DFT results

formula & symmetry & functional & average DOS within approximately ±0.4 eV of the Fermi level [states/eV per atom] \\
\hline
FeAgO4 & I4_1/a & OFR2 & 0.503 \\